Calculated properties

crystal  system  functional  remark  reaction energy Er for occupying the vacant O site from ½F2 (charge state going from 0 to +1, electron chemical potential at the CBM, negative if downhill) [eV]  reaction energy Er for occupying the vacant O site from ½F2 (charge state going from +2 to +1, electron chemical potential at the CBM, negative if downhill) [eV]
fluorine substituting for oxygen in amorphous InGaZnO4 with a low density of 5.53 g/cm³  O site, original bond lengths 1.90 Å (Ga), 2.02 Å (Zn), 2.11 Å (In), 2.12 Å (Zn)  r²SCAN  a learned potential made the glass; not checked against measurements; one site in one model  -4.62  -4.16